Simulation summary

| formula | symmetry | system | method | result | experiment |
|---|---|---|---|---|---|
| Ba2BiO6Sc | R-3 | +2% equibiaxial strain in (0001), other strain components zero | DFT-PBEsol | calculated minimum direct band gap 1.661 eV | - |
| spinel nickel germanate | - | pressure: 8 GPa | r2SCAN+rVV10 | largest on-site spin moment 1.667 μB | Ni2GeO4 (spinel, Fd-3m) at ambient pressure: ordered moment = 2.2 μB (for Ni, neutron diffraction) |
| Cs2HgPo2 | C2/m | +1.5% uniaxial strain along [001] | DFT-HSE06 | calculated minimum direct band gap 1.837 eV | - |
| BBiSi2 | I-42d | - | DFT-PBEsol | mean atomic volume 19 Å^3/atom | - |